With harmonic transition-state theory on r2SCAN+rVV10//rev-vdW-DF2, we obtain for SiH(CH3)3* → SiH(CH3)2* + CH3* on Ru(0001) precovered with 11.8 Si atoms/nm² (slab area 1.02 × 10⁻¹⁴ cm² per cell) (remark: the same calculation in rev-vdW-DF2 missed its lab check on clean surfaces' barriers; the surface itself rearranges; the layer rearranges into a lower form than its reference; the barrier may be too high, as the path starts above the reactants' lowest state; counts from the reactant's rearranged layer; the top may be too high, as its layer is in a higher form than the reactant's; may be too fast, as any rise to the separated fragments isn't counted) a log₁₀ of the forward rate constant k_f (s⁻¹) at 200 °C of -2.1, a log₁₀ of the forward rate constant k_f (s⁻¹) at 300 °C of 0.3 and a log₁₀ of the forward rate constant k_f (s⁻¹) at 400 °C of 1.9.
Calculations on an O atom (bonded to 2 In and 1 Ga; 2.91 Å from the defect) at interstitial H (charge -1; as a hydroxyl; nearest metals In at 2.6 Å, In at 2.6 Å, In at 2.8 Å, Zn at 3.1 Å and In at 3.2 Å) in amorphous In-Ga-Zn oxide (In:Ga:Zn = 2:2:1) with HSE06 on r2SCAN geometries (remark: such values missed their lab check; a learned potential made the glass; metals trap two of the electrons, and in HSE06 such forms are almost never as stable as charge +1; includes a lasting rearrangement of the glass) yield a C_Q(¹⁷O) of 4.48 MHz.
With GGA-PBEsol, we obtain for the body-centred cubic Mo(110) / melt-quenched W5Si3 / body-centred cubic Mo(110) structure with a W5Si3 thickness near 10 Å (best of 3 small samples by total energy, bottom/middle/top order, close-packed rows ∥ close-packed rows) (remark: the same calculation in r2SCAN missed its lab check; a learned potential made the glass; the film is partly ordered) a rigid W_sep at the weakest rigid cut of 5.06 J/m^2, a relaxed work of separation at the weakest rigid cut of 4.18 J/m^2, an unrelaxed separation work between the underlying Mo and the W5Si3 of 5.81 J/m^2 and an unrelaxed work of separation of the W5Si3/upper Mo interface of 5.71 J/m^2.
Calculations on an O atom (neighbours Zn at 1.95 Å (which has 4 O), Zn at 2.01 Å (4 O), In at 2.04 Å (4 O), Zn at 2.34 Å (5 O); 3.06 Å from the defect) at an O vacancy (charge 0; the missing O was bonded to 3 In and 1 Zn; nearest metals Zn at 1.7 Å, In at 2.1 Å, In at 2.1 Å, In at 2.6 Å and In at 3.5 Å) in amorphous phase of In-Ga-Zn-O with 2:1:1 cation stoichiometry with LAK with a full core hole on r2SCAN geometries (remark: such values missed their lab check; a learned potential made the glass) yield an O K-edge absorption onset shift relative to the same atom without the defect of -0.10 eV and an O K-edge absorption centroid shift relative to the same atom without the defect of 0.11 eV.
Calculations on a P atom (in Cl2OP; bonded to O and 2 Cl, and to Cu of the surface) of reacted POCl3 (split into Cl2OP (on Cu) and Cl (on Cu)) on pristine Cu(111) (θ = 1.14 nm⁻²) with PBEsol ΔSCF on r2SCAN+rVV10 geometries (remark: its lab check passed, but had no case like this; other products may be lower) yield a P 2p3/2 core-level binding energy (CLBE, Fermi-level reference, aligned to one measured peak) of 131.72 eV.
With r²SCAN, we obtain for an In atom (bonded to 6 O at 2.07 to 2.42 Å) in amorphous InGaZnO4 quenched at 270 K/ps (sample 7, generated by quenching, no defect introduced) (remark: such values missed their lab check, which had only other elements; a learned potential made the glass) a C_Q(¹¹⁵In) of -260 MHz and an electric-field-gradient (EFG) asymmetry η of 0.53.
Calculations on dissociation of adsorbed cyclo[CH2CH2CH2CH2CH2CH2CH2CH2] into cyclo[CH2CH2CH2CH2CH2CH2CH2CH]* and H* on Ir(111) with RPBE//rev-vdW-DF2 (remark: the reactant is unbound in this method, so this means little) yield a forward barrier E_a,fwd, referenced to the adsorbed reactant of 0.89 eV.
With LC-ωPBE-D3(BJ)/SMD//B3LYP-D4, we obtain for aqueous Ge–Ge hydrolysis of the germanium model cluster GeH2(GeH3)–GeH3 (alternative direct route with no adduct rather than the lowest route found, in neat water with 3 additional explicit waters) (remark: this method missed its lab check; the vibrations don't confirm a saddle; ωB97M-V's barriers for Ge and SiGe are far above those from measured etch rates) an overall free-energy barrier ΔG‡ (25 °C, largest climb from the reactants or any earlier minimum) of 185.1 kJ/mol.
With harmonic transition-state theory on RPBE//rev-vdW-DF2, we obtain for the surface reaction CHCCCCH_ads → CHCCC_ads + CH_ads over Mo(110) a log₁₀ of the forward rate constant k_f (s⁻¹) at 200 °C of 8.1, a log₁₀ of the forward rate constant k_f (s⁻¹) at 300 °C of 9.0, a log₁₀ of the forward rate constant k_f (s⁻¹) at 400 °C of 9.7 and a log10(k_rev/s⁻¹) at 300 °C, per site at unit coverages of 1.7.
With HSE, we obtain for the point defect Vac(O) in ferroelectric orthorhombic hafnia (most stable geometry for each charge state) (remark: the supercell may bias an open shell's anisotropy; its two charges lie on unlike sites or axes; a charge isn't stable at this strain; not checked against measurements) a (+1/0) charge transition level above the VBM at +2% biaxial strain in the (001) plane of 3.842 eV.
With r2SCAN ΔSCF on r2SCAN+rVV10 geometries, we obtain for a Sn atom (in C6H18N3Sn; bonded to 3 N, and to Si of the surface) of reacted Sn(NMe2)4 (split into C6H18N3Sn (on Si) and C2H6N (on Si)) on Si(100)-(2×1), with one H on each dimer atom (coverage 0.85 per nm²) (remark: not checked against measurements; other products may be lower) a core-level Sn 3d5/2 binding-energy shift (relative to Sn bonded to 4 N in gaseous Sn(NMe2)4) of -1.07 eV, an initial-state part of the Sn 3d5/2 shift (relative to Sn bonded to 4 N in gaseous Sn(NMe2)4) of 0.52 eV and a final-state (screening) part of the Sn 3d5/2 shift (relative to Sn bonded to 4 N in gaseous Sn(NMe2)4) of -1.59 eV.
With r2SCAN ΔSCF, we obtain for an In atom (neighbours O at 2.14, 2.16, 2.16, 2.23 and 2.27 Å; H at 1.92 Å; nearest metal Zn at 3.08 Å; 1.92 Å from the defect) at an O vacancy holding one H (charge -1; as H on metal; the missing O was bonded to 2 In and 2 Zn; nearest metals Zn at 2.0 Å, In at 2.1 Å, In at 2.3 Å, Zn at 2.4 Å and Ga at 2.7 Å) in amorphous In-Ga-Zn oxide (In:Ga:Zn = 2:1:2) (remark: not checked against measurements; a learned potential made the glass; it may ionize in a larger cell; metals trap two of the electrons, and in HSE06 such forms are almost never as stable as charge +1; without the cell's charged background, about 0.2 eV higher per unit of positive charge) an In 3d core-level binding energy shift relative to the In average in the defect-free film of 0.19 eV.
With one-shot HSE06 on r2SCAN+rVV10 orbitals and geometries, we obtain for a free-standing fluorite-type CeO2 (Fm-3m) nanosheet with (100) faces and 3 cation layers (clean slab) (remark: not checked against measurements) a surface energy per unit area (mean of both faces) of 1.41 J/m^2 and an energy relative to the bulk cubic (fluorite, Fm-3m) phase of 860.9 meV per cation.
With r2SCAN+rVV10, we obtain for the reaction Hf-O + HF → Hf-F + H-O of one molecule with one Hf-O bond in a-HfAl2O5 (single typical site: bond length 2.12 Å, Hf under attack with 8 O neighbors, departing O with 3 Hf neighbors and angles to the bond of 90° and 95°) (remark: this method missed its lab check on reaction energies; a learned potential made the glass; other bonds change too; the search is unsure in glasses with a metal; the molecule falls apart with no barrier) a change in Gibbs free energy on reaction at 1 bar per gaseous species and 25 °C of 0.09 eV, a change in Gibbs free energy on reaction at 1 bar per gaseous species and 400 °C of 0.71 eV and a change in Gibbs free energy on reaction at 1 bar per gaseous species and 900 °C of 1.51 eV.
Calculations on the surface reaction Al(CH3)2F_ads → Al(CH3)2_ads + F_ads on single-crystal W(110) with r2SCAN+rVV10//rev-vdW-DF2 (remark: this method puts whole depositions too far uphill; a bond is so stretched that an adsorbate may be little more than its pieces) yield a ΔE_r (each adsorbed species calculated separately) of 0.65 eV.
Calculations on the aqueous cleavage of the Si-N bond of SiF3-NHSiH3 (a cluster model of silicon nitride) by two HF (3 further explicit waters, etchant at 1 mol/L, its parts already together, associative path) with LC-ωPBE-D3(BJ)/SMD//B3LYP-D4 (remark: this method missed its lab check; the change with temperature is unreliable; rough, as its top isn't a saddle; ωB97M-V's Si-N barriers are far below those from measured etch rates) yield a decadic logarithm of the Eyring–Polanyi rate per bond in s⁻¹ at 80 °C with the pre-formed etchant complex at 1 mol dm⁻³ of 6.5.
With r²SCAN, we obtain for interstitial H in amorphous In-Ga-Zn oxide (In:Ga:Zn = 2:3:1) (174-atom sample no. 3) (remark: a learned potential made the glass; not checked against measurements; the RPA puts such levels lower in energy) a (+1/-1) transition level below the conduction band minimum (most stable site for each charge state, hydride only for charge -1) of -0.83 eV.
Calculations on substitutional Cl at the O site in a-InGaZnO with In:Ga:Zn = 1:3:2 (on the oxygen site formerly bound to gallium at 1.79 Å, zinc at 1.94 and 2.10 Å and indium at 2.41 Å, Fermi energy at the conduction band edge, with respect to ½Cl2 and ½O2) with r²SCAN (remark: a learned potential made the glass; not checked against measurements; one site in one model) yield an E_form, charge state +1 of 2.23 eV.
Calculations on vacant O site in amorphous Ga–Zn oxide (Ga:Zn = 5:1) (structure 4, 174 atoms per cell) with HISS (remark: a learned potential made the glass; not checked against measurements) yield a depth of the thermodynamic transition level ε(+2/0) below the CBM, using the most stable site for each charge of 1.04 eV.
Calculations on diffusion of the W self-interstitial along the (112)[1-10] symmetric tilt grain boundary in C11b WSi2 with r²SCAN (remark: not checked against measurements) yield a segregation energy relative to the same defect in bulk WSi2 (negative = favourable) of -6.49 eV.
With r²SCAN, we obtain for the point defect H(i) in anatase titanium dioxide (q = +1) a Bader partial charge q on one oxygen atom lying 1.0 Å from the defect center of -1.32 e, an average partial charge from Bader analysis of 2 oxygen atoms 2.1 Å away from the defect center of -1.18 e, an average partial charge from Bader analysis of 2 titanium atoms 2.4 Å away from the defect center of 2.31 e, a Bader partial charge q on one oxygen atom lying 2.5 Å from the defect center of -1.18 e, a Bader partial charge q on one titanium atom lying 2.6 Å from the defect center of 2.32 e and a Bader partial charge q on one oxygen atom lying 2.7 Å from the defect center of -1.17 e.
With a collision-limit estimate on r2SCAN-D4//PBE0-D3(BJ) with Lindemann falloff, we obtain for the gas-phase reaction SiCl2F2 → SiClF2 + Cl (remark: not checked against measurements) a lg(k_upper / s⁻¹) at 300 °C, 100 Pa of N2 of -26.1.
With ωB97M-V//ωB97X-D3(BJ), we obtain for SiH(CH3)3 + SiH4 → CH3SiH(CH3)SiH3 + CH4 (silylation, gas phase) an Eckart transmission coefficient for the highest-energy transition state at 100 °C of 3.3, an Eckart transmission coefficient for the highest-energy transition state at 200 °C of 1.9, an Eckart transmission coefficient for the highest-energy transition state at 300 °C of 1.5 and an Eckart transmission coefficient for the highest-energy transition state at 400 °C of 1.4.
Calculations on isopropoxodimethylaluminium adsorbed on a full inhibitor layer of acetylacetone (enol) (bound by Hacac + OH* → C5H7O2* + H2O; 3.6 per nm²), less one molecule per cell, on amorphous Al2O3 with 7.2 OH per nm² (1.11 nm² cell) with r2SCAN+rVV10 (remark: a better pose may have been missed; one patch of a glass that a learned potential made; the slab has a lower form) yield a d_min(Al_molecule–O_surface) of 1.85 angstrom, a Δz of the precursor's Al from the undisturbed layer's top heavy atom, positive above it of -2.0 angstrom and a net QTAIM (Bader) charge of the adsorbed species of 0.03 e.